## MoCl5 on the (110) surface of molybdenum precovered with 7.1 CH3 species per nm², lateral cell area: 1.12 nm²
RPBE//rev-vdW-DF2 results
remark: the same calculation in rev-vdW-DF2 missed its lab check on clean surfaces; the layer rearranges into a higher form than its reference, and a lower one may exist; an adsorbed state may be short-lived; it may split as it lands
change in adsorption energy from the clean surface (positive if weaker): 5.33 eV

## Ru(tmm) adsorbed on Ru(0001) precovered with 11.8 O per nm², 1.02 nm² cell, tmm: trimethylenemethane
r²SCAN+rVV10//rev-vdW-DF2 results
remark: the same calculation in rev-vdW-DF2 missed its lab check on clean surfaces; it binds differently on the clean surface
change in adsorption energy from the clean surface (positive if weaker): 1.38 eV